* Be17Ta2 (R-3m), neutral interstitial boron atom (B_i), 38-atom simulation cell: HSE06 D(E) averaged from about 0.4 eV below to about 0.4 eV above E_F 0.141 states/eV per atom
* dicalcium cuprate (Immm), arsenic at the oxygen position (As_O) (next to 1 Cu), sublattice concentration 1/15: vdW-DF2 D(E) averaged from about 0.4 eV below to about 0.4 eV above E_F 0.257 states/eV per atom
* YRhPtSi2 (P4/nmm), neutral yttrium vacancy (V_Y), 40-atom simulation cell: HSE06 D(E) averaged from about 0.4 eV below to about 0.4 eV above E_F 0.248 states/eV per atom
* CaCuAs (P-6m2), neutral interstitial oxygen atom (O_i), 24-atom simulation cell: r²SCAN D(E) averaged from about 0.4 eV below to about 0.4 eV above E_F 0.226 states/eV per atom
* Sc2Ta3C4 (C2/m), neutral scandium vacancy (V_Sc), 27-atom simulation cell: AM05 D(E) averaged from about 0.4 eV below to about 0.4 eV above E_F 0.317 states/eV per atom
* Fe2AlSi (Pm-3m): r2SCAN+rVV10 D(E) averaged from about 0.4 eV below to about 0.4 eV above E_F 0.802 states/eV per atom
* YCoAl5 (P4/mmm), neutral yttrium vacancy (V_Y), 28-atom simulation cell: PBEsol D(E) averaged from about 0.4 eV below to about 0.4 eV above E_F 0.373 states/eV per atom
* AlInCu (Ima2): r2SCAN+D3(BJ) D(E) averaged from about 0.4 eV below to about 0.4 eV above E_F 0.332 states/eV per atom
* uranium dioxide (Fm-3m), nitrogen at the oxygen position (N_O), sublattice concentration 1/16: PBEsol (remark: doubtful) D(E) averaged from about 0.4 eV below to about 0.4 eV above E_F 1.456 states/eV per atom, degree of spin polarisation around E_F 85.25 %
* Ti2Ni (Fd-3m), hafnium at the titanium position (Hf_Ti) (6-fold site), sublattice concentration 1/16: PBEsol D(E) averaged from about 0.4 eV below to about 0.4 eV above E_F 1.401 states/eV per atom
* Zr4AuAs (P4/mcc), Sc substituting for Zr, 1 in 16: PBEsol D(E) averaged from about 0.4 eV below to about 0.4 eV above E_F 0.829 states/eV per atom
* La3Cu4P4O2 (I4/mmm): HSE06 D(E) averaged from about 0.4 eV below to about 0.4 eV above E_F 0.227 states/eV per atom
* Hf3Pd4 (R-3), neutral Hf-on-Pd antisite (12-fold site), 28-atom cell: SG4 D(E) averaged from about 0.4 eV below to about 0.4 eV above E_F 0.766 states/eV per atom
* Rb2WClBr5 (I4mm), neutral W vacancy, 36-atom cell: HSE06 (remark: doubtful: a missing or small moment may come from starting with too little spin, or none) D(E) averaged from about 0.4 eV below to about 0.4 eV above E_F 0.423 states/eV per atom
* GeBiGaTe4 (C2/m): rVV10 D(E) averaged from about 0.4 eV below to about 0.4 eV above E_F 0.429 states/eV per atom
* L12 FePd3, nickel at the iron position (Ni_Fe), with 12.5% nickel: MS-PBEl D(E) averaged from about 0.4 eV below to about 0.4 eV above E_F 0.838 states/eV per atom, degree of spin polarisation around E_F -40.45 %, total spin magnetic moment of the cell 32.49 μB, maximum atom-resolved spin moment 3.436 μB
* LaV2Si2C (P4/mmm), germanium at the silicon position (Ge_Si), sublattice concentration 1/8: PBEsol D(E) averaged from about 0.4 eV below to about 0.4 eV above E_F 0.648 states/eV per atom
* MgZr5In6 (P-1): r²SCAN D(E) averaged from about 0.4 eV below to about 0.4 eV above E_F 0.542 states/eV per atom
* Ag2SiSe3 (Cm): PBEsol D(E) averaged from about 0.4 eV below to about 0.4 eV above E_F 0.144 states/eV per atom
* TaVSi (Pnma), Ga substituting for Si, 1 in 8: r2SCAN+SOC D(E) averaged from about 0.4 eV below to about 0.4 eV above E_F 0.380 states/eV per atom
* PtAuBi6 (C2/m), neutral gold vacancy (V_Au), 32-atom simulation cell: HSE12 D(E) averaged from about 0.4 eV below to about 0.4 eV above E_F 0.396 states/eV per atom
* TaW3MoN5 (P3m1), chlorine at the nitrogen position (Cl_N) (site 1 of 5), sublattice concentration 1/20: HSE06 D(E) averaged from about 0.4 eV below to about 0.4 eV above E_F 0.321 states/eV per atom
* SrCoRuGe2 (I-4m2): HISS D(E) averaged from about 0.4 eV below to about 0.4 eV above E_F 0.331 states/eV per atom
* Ca4Ni (R-3m), zinc at the nickel position (Zn_Ni), sublattice concentration 1/7: r²SCAN D(E) averaged from about 0.4 eV below to about 0.4 eV above E_F 0.749 states/eV per atom